Q: What does GGA-PBEsol give for InCuPt2 (P4/mmm, #123) (remark: not checked against measurements)?
A: The ħ²ω_p² (Drude, E ∥ a) is 19.9 eV² and the square of the intraband plasma energy along the c axis is 36.2 eV².

Q: What does GGA-PBEsol give for 4H-elemental silver (P63/mmc, #194) (remark: not checked against measurements)?
A: The ħ²ω_p² (Drude, E ∥ a) is 80.1 eV² and the square of the intraband plasma energy along the c axis is 81.5 eV².

Q: What does RPBE give for Cu2YSi2 (I4/mmm, #139) (remark: not checked against measurements)?
A: The ħ²ω_p² (Drude, E ∥ a) is 23.3 eV² and the square of the intraband plasma energy along the c axis is 23.4 eV².

Q: What does RPBE give for RuScSi (Pnma, #62) (remark: not checked against measurements)?
A: The ħ²ω_p² (Drude, E ∥ a) is 5.36 eV², the square of the intraband plasma energy along the b axis is 15.1 eV² and the square of the intraband plasma energy along the c axis is 9.93 eV².

Q: What does GGA-PBEsol give for Mo2CoB2 (Immm) (remark: not checked against measurements)?
A: The ħ²ω_p² (Drude, E ∥ a) is 16.7 eV², the square of the intraband plasma energy along the b axis is 21.5 eV² and the square of the intraband plasma energy along the c axis is 13.4 eV².

Q: What does r²SCAN give for copper disulphide (Pnnm, #58) (remark: not checked against measurements)?
A: The ħ²ω_p² (Drude, E ∥ a) is 32.0 eV², the square of the intraband plasma energy along the b axis is 19.4 eV² and the square of the intraband plasma energy along the c axis is 23.0 eV².

Task: estimate the r2SCAN + SOC result for δ-SnAu (remark: not checked against measurements).
Answer: ħ²ω_p² (Drude, E ∥ a) 54.6 eV² and square of the intraband plasma energy along the c axis 44.0 eV²

Task: estimate the r²SCAN result for ditantalum silicide (I4/mcm, #140) (remark: not checked against measurements).
Answer: ħ²ω_p² (Drude, E ∥ a) 11.2 eV² and square of the intraband plasma energy along the c axis 17.1 eV²

Task: estimate the RPBE result for L12 Ir3Zr (remark: not checked against measurements).
Answer: squared Drude plasma energy 35.2 eV²

Task: estimate the RPBE result for Au (Fm-3m) (remark: not checked against measurements).
Answer: squared Drude plasma energy 74.6 eV²

Q: What does RPBE give for aluminium diboride (P6/mmm, #191) (remark: not checked against measurements)?
A: The ħ²ω_p² (Drude, E ∥ a) is 69.4 eV² and the square of the intraband plasma energy along the c axis is 106 eV².

Task: estimate the RPBE result for AlTa3C2 MAX phase (remark: not checked against measurements).
Answer: ħ²ω_p² (Drude, E ∥ a) 3.27 eV² and square of the intraband plasma energy along the c axis 2.22 eV²

Q: What does GGA-PBEsol give for zirconium disilicide (Cmcm, #63) (remark: not checked against measurements)?
A: The ħ²ω_p² (Drude, E ∥ a) is 14.8 eV², the square of the intraband plasma energy along the b axis is 6.75 eV² and the square of the intraband plasma energy along the c axis is 17.4 eV².

Task: estimate the RPBE result for α-ThSi2-type lanthanum disilicide (remark: not checked against measurements).
Answer: ħ²ω_p² (Drude, E ∥ a) 24.4 eV² and square of the intraband plasma energy along the c axis 23.9 eV²

Q: What does GGA-PBEsol give for B2 CuPd (remark: not checked against measurements)?
A: The squared Drude plasma energy is 35.9 eV².

Q: What does GGA-PBEsol give for scandium monogermanide (Cmcm, #63) (remark: not checked against measurements)?
A: The ħ²ω_p² (Drude, E ∥ a) is 5.04 eV², the square of the intraband plasma energy along the b axis is 9.13 eV² and the square of the intraband plasma energy along the c axis is 31.6 eV².

Q: What does r²SCAN give for alpha-BiLi (remark: not checked against measurements)?
A: The ħ²ω_p² (Drude, E ∥ a) is 97.4 eV² and the square of the intraband plasma energy along the c axis is 31.3 eV².

Q: What does GGA-PBEsol give for Cu2CaSi2 (I4/mmm, #139) (remark: not checked against measurements)?
A: The ħ²ω_p² (Drude, E ∥ a) is 30.3 eV² and the square of the intraband plasma energy along the c axis is 43.6 eV².

Q: What does GGA-PBEsol give for Ru3ScC (Pm-3m, #221) (remark: not checked against measurements)?
A: The squared Drude plasma energy is 17.6 eV².

Task: estimate the RPBE result for IrLi (P-6m2, #187) (remark: not checked against measurements).
Answer: ħ²ω_p² (Drude, E ∥ a) 70.4 eV² and square of the intraband plasma energy along the c axis 0.246 eV²

Q: What does r2SCAN + SOC give for A15 SnMo3 (Pm-3n, #223) (remark: not checked against measurements)?
A: The squared Drude plasma energy is 28.1 eV².

Task: estimate the r²SCAN result for Ni2LuGe2 (I4/mmm, #139) (remark: not checked against measurements).
Answer: ħ²ω_p² (Drude, E ∥ a) 20.0 eV² and square of the intraband plasma energy along the c axis 34.9 eV²

Q: What does RPBE give for RuLu (Pm-3m, #221) (remark: not checked against measurements)?
A: The squared Drude plasma energy is 47.2 eV².

Task: estimate the GGA-PBEsol result for L1₂-ordered AgPt3 (remark: not checked against measurements).
Answer: squared Drude plasma energy 43.6 eV²